compound; space group; system; method; electron band mass [mₑ]
rhombohedral Ag6AsPS6; R3, #146; uniaxially strained by +2.4% along [0001], zero transverse strain; DFT-r2SCAN; 0.48